Calculated properties

compound	symmetry	theory	E − E(R3m ordering) [meV/atom]
ordered GaP0.5Sb0.5	#216	DFT (r2SCAN)	0.109